DFT results

Formula, Symmetry, Case, Method, Result
SnCo13La6(103), "I4/mcm, No. 140", "terminated by Co over Co, Co, Co, La, Co, 2 Co, La, LaCo, Sn, LaCo, La, 2 Co, Co, La, Co, Co, Co, Co, Co, La and 3 Co and, on the other side, terminated by Co over La and 3 Co", DFT (r2SCAN), mean surface energy 1.40 J/m²; mean tensile surface stress averaged over directions 1.1 N/m
Ba3AlO5, I4/mcm, "(110) surface, ending in half a plane of O over Ba and, on the other side, ending in half a plane of O over Ba2Al2O4", DFT (r2SCAN), mean surface energy 0.71 J/m²; mean tensile surface stress averaged over directions 0.0 N/m
MgZnSn2As4, I-4, "(101) surface, ending in As over Zn, As and Sn and, on the other side, ending in Mg over As", r2SCAN+rVV10, mean surface energy 0.96 J/m²; mean tensile surface stress averaged over directions 1.2 N/m
Al2Cr(001), "Pnma, No. 62", "terminated by Al over Al and, on the other side, terminated by Cr over Al", DFT (r2SCAN), mean surface energy 1.53 J/m²; mean tensile surface stress averaged over directions 0.9 N/m
FeGa, R-3m, "(10-11) surface, ending in Fe2Ga over 2 Fe and, on the other side, ending in Fe over 2 Ga", DFT (r2SCAN), mean surface energy 1.47 J/m²; mean tensile surface stress averaged over directions 1.5 N/m
BaCu6As2, P4/mmm, "(100) surface, ending in BaCu3 over Cu3As2 and, on the other side, ending in Cu3As2 over BaCu3", DFT (r2SCAN), mean surface energy 1.11 J/m²; mean tensile surface stress averaged over directions 0.2 N/m
Sn2Mg3O7(110), "Cmc21, No. 36", "terminated by O over Mg and O and, on the other side, terminated by O over Sn", DFT (r2SCAN), mean surface energy 1.66 J/m²; filled surface states above valence top 0.59 eV; empty surface states below conduction bottom 0.32 eV; mean tensile surface stress averaged over directions 0.2 N/m
LaRu2Si2, I4/mmm, "(001) surface, ending in La over Si and, on the other side, ending in Si over 2 Ru", DFT (r2SCAN), mean surface energy 1.46 J/m²; mean tensile surface stress averaged over directions 0.3 N/m
EuAu2Si2, I4/mmm, "(101) surface, ending in Au over Si and, on the other side, ending in Eu over Au", DFT (r2SCAN), mean surface energy 1.09 J/m²; mean tensile surface stress averaged over directions 1.2 N/m
InMn3C(100), "Pm-3m, No. 221", "terminated by Mn2C over MnIn and, on the other side, terminated by MnIn over Mn2C", DFT (r2SCAN), mean surface energy 1.39 J/m²; mean tensile surface stress averaged over directions 2.3 N/m
zeta-Sn3Cu10(10-11), "P63/m, No. 176", "terminated by half a layer of Cu over Sn and, on the other side, terminated by half a layer of Cu over Cu", DFT (r2SCAN), mean surface energy 1.21 J/m²; mean tensile surface stress averaged over directions 1.7 N/m
Mn2NdSi2(101), "I4/mmm, No. 139", "terminated by Nd over Mn and, on the other side, terminated by Mn over Si", DFT (r2SCAN), mean surface energy 1.66 J/m²; mean tensile surface stress averaged over directions 0.4 N/m